{"compound": "sulvanite-type copper vanadium selenide", "system": "neutral interstitial hydrogen (Hᵢ), 32-atom simulation cell", "method": "LDA", "cell spin magnetic moment [μB]": 0.998, "largest single-site spin moment (m_max) [μB]": 0.639}